## TaNbCr4 in I-4m2
LAK results
remark: doubtful: it includes the strain energy of another functional's geometry
mixing energy relative to TaCr₂ and NbCr₂ in the Fd3̄m structure: 0.050 meV per atom